{"compound": "zinc-blende InSb", "space_group": "F-43m, cubic", "system": "ε_biax = +3% in the (001) plane, all other strains zero", "method": "DFT-LDA", "energy relative to the unstrained cell [meV/atom]": 17.70, "mean in-plane stress, positive in tension [GPa]": 2.675}
{"compound": "wurtzite SiC", "system": "ε_biax = +1.5% in the (0001) plane, all other strains zero", "method": "DFT (PBEsol)", "energy relative to the unstrained cell [meV/atom]": 7.815, "mean in-plane stress, positive in tension [GPa]": 8.626}
{"compound": "rutile-type ZnF2", "system": "ε_[001] = +3%, uniaxial", "method": "PBE+D3", "energy relative to the unstrained cell [meV/atom]": 3.554, "uniaxial stress, positive in tension [GPa]": 3.158}
{"compound": "W2MoSi6 (tungsten molybdenum silicide)", "space_group": "C2/m, monoclinic", "system": "ε_[001] = +1.2%, uniaxial", "method": "SevenNet-l3i5 (machine-learned potential)", "energy relative to the unstrained cell [meV/atom]": 0.734, "uniaxial stress, positive in tension [GPa]": 1.451}
{"compound": "InGa2N3 (indium gallium nitride)", "space_group": "P3m1, trigonal", "system": "ε_[1-100] = +1.2%, uniaxial", "method": "MACE-MPA-0 (machine-learned potential)", "energy relative to the unstrained cell [meV/atom]": 1.092, "uniaxial stress, positive in tension [GPa]": 2.225}
{"compound": "CdZn2Te3 (cadmium zinc telluride)", "space_group": "I-4m2, tetragonal", "system": "+3% [001]/[110] shear strain", "method": "PET-MAD-S 1.6 (machine-learned potential)", "energy relative to the unstrained cell [meV/atom]": 2.147, "shear stress [GPa]": 0.743}
{"compound": "SnO2", "system": "sheet, +2% uniaxial strain in its plane, at right angles to a shortest lattice vector, other dimensions held", "method": "DFT (PBEsol)", "energy relative to the unstrained cell [meV/atom]": 4.580, "uniaxial stress, positive in tension [N/m]": 2.575}
{"compound": "L12 Au3Cu", "system": "under uniaxial strain of +2% in the [001] direction, other dimensions fixed", "method": "PET-OMAD-S (machine-learned potential)", "energy relative to the unstrained cell [meV/atom]": 3.437, "uniaxial stress, positive in tension [GPa]": 3.524}